DFT results

interstitial C near the interface of SiO2 on the polar faces of 4H-SiC (model 3), 1.9 Å into the 4H-SiC from interface 1, the Si face, (0001), of 4H-SiC against SiO2, bonded to 1 C + 2 Si at charge +2, bonded to 4 Si at charge -2 by TASK (remark: one site in one model; shallow levels aren't counted; the defect moves or rebonds away from this site; its depth differs with its charge) → lowest-formation-energy charge state with the Fermi level at the valence band edge of 4H-SiC 2 e, stable charge q for a Fermi energy at the 4H-SiC conduction-band edge -2 e